Simulation summary

## clean W(110) surface, reaction Hf(NMe2)4 → Hf(NMe2)3* + NMe2* (Hf(NMe2)4 = tetrakis(dimethylamido)hafnium) at a full inhibitor layer of benzoic acid (bound by PhCOOH → C7H5O2* + ½ H2; 2.0 per nm²), 1.48 nm² supercell
r2SCAN+rVV10 results
remark: the inhibitors move aside, over an unknown barrier
Bader partial charge on the reacting W atom in the transition-state structure: 0.26 e
Bader partial charge on the reacting Hf atom in the transition-state structure: 2.46 e
Bader partial charge on the reacting N atom in the transition-state structure: -1.15 e